Computed values

* wurtzite AlN [P63mc], Hf on Al's site next to a vacancy of Al, charge +1, spin 3/2, about Cs symmetry, nucleus: Al with 4 N at 1.85 to 1.89 Å, 3.82 Å from the atom with the most spin, mean of 2 alike: r2SCAN on HSE06 geometries (remark: the ground state is unsure; the isotropic part lacks core polarization) isotropic component of the aluminum-27 hyperfine interaction -8.76 MHz, ²⁷Al dipolar hyperfine coupling b (A∥ = a_iso + 2b) 0.40 MHz